A complex of Se at a substitutional site and Bi at a substitutional site in diamond cubic silicon (Fd-3m, #227) (0 charge state, S = 1/2, near-C3v symmetry) was studied in PBEsol on HSE06 geometries (remark: probably depends on the cell's size), where its combined contribution of all bismuth atoms to the net spin magnetisation equals 0.01 electrons, its combined contribution of all selenium atoms to the net spin magnetisation equals 0.03 electrons and its combined contribution of all silicon atoms to the net spin magnetisation equals 0.96 electrons.